Simulation summary

RPBE on r²SCAN geometries predicts that an added Be atom in a-Ta50N32O18 (relaxed from the largest voids, mean over sites) (remark: the same calculation in r2SCAN missed its lab check; a learned potential made the glass; single hops understate the barrier to diffusion) has a lowest hopping barrier (single jump) of 1.09 eV and a saddle-point solution energy of the lowest-barrier hop vs. bulk Be of 0.53 eV.